Simulation summary

Th2CoIrSi2 in Cm; DFT (r2SCAN); density: 10.60 g cm⁻³; energy relative to competing phases: 47 meV per atom; cohesive energy Ec: 6.36 eV per atom; density of states at the Fermi level: 0.69 per eV per atom
KAg2NbS4 in I-42m; DFT-PBE; density: 3.79 g cm⁻³; energy relative to competing phases: 64 meV per atom; cohesive energy Ec: 3.85 eV per atom
BaPb2S3 in No. 12; r2SCAN+rVV10; formation energy per atom: -1.25 eV per atom
K2Sn2BiAs in No. 26; HSE06 with spin-orbit coupling; CBM Rashba splitting coefficient calculated with HSE06: 2.36 eV Å; proportion of conduction band edge spin polarization along one axis, HSE06 hybrid functional: 83 %; overall proportion of CBM spin polarization along one axis from HSE06: 81 %; valley splitting at the valence band maximum (HSE06): 0.000 meV; HSE06+SOC band gap indirectness (E_dir − Eg): 0.02 eV
MgRu2Si in Fm-3m; DFT (r2SCAN); density: 8.04 g cm⁻³; energy relative to competing phases: 65 meV per atom; cohesive energy Ec: 5.10 eV per atom; density of states at the Fermi level: 0.79 per eV per atom
TbScTa2O8 in C2; DFT-PBEsol; largest e33 over all crystal orientations: 1.01 C/m²; maximum longitudinal piezoelectric strain coefficient: 8.8 pC/N; highest longitudinal piezoelectric g constant: 40.8 mV m/N; largest shear piezoelectric strain constant: 22.4 pC/N; dh: 1.8 pC/N; largest squared coupling factor of the longitudinal thickness mode: 1.9 %
CsClO2 in No. 63; r2SCAN, of the electrons alone, at long wavelengths; optical anisotropy Δn: 0.176; optical refractive index: 1.611
β-silicon nitride; hybrid DFT (HSE06); computed E_gap: 5.77 eV [experiment: Si3N4 (amorphous): band gap 5.0 eV (approximate value)]